First-principles data

YNiB$_2$ (Amm2), +0.75% uniaxial deformation along [100] | DFT (PBEsol) | calculated energy band gap 0.0 eV
Al$_8$Ga (I4/mmm) | DFT (r2SCAN) | ρ 3.302 g cm⁻³ | nearest-neighbor distance averaged over all atoms 2.807 Å | a 8.517 Å | unit-cell parameter c 3.959 Å | average nearest-neighbor distance at the 12-coordinate Ga site 2.836 Å
SrAgAsO4 (Cmcm), on the lattice of CaAgAsO4 | N12 | calculated energy band gap 1.7 eV
Cd2SnSiSb4 (I-42m, No. 121) | SG4 | average volume per atom 32 A^3/atom
CuAuIn$_4$ (P4/mmm) | WC | formation energy per atom -0.1 eV atom⁻¹
Mg$_4$ZnS$_2$Se$_3$ (Imm2), biaxially strained by -1.5% in the (001) plane | DFT (PBEsol) | calculated E$_g$^dir 2.418 eV
LaNaOSe (P4/nmm), on the lattice of LaAgOSe | r2SCAN+D3(BJ) | static k value 14
Sc$_2$HfO$_4$ (Cmmm) | DFT (PBEsol) | θ$_D$ from the mean sound velocity 525.4 K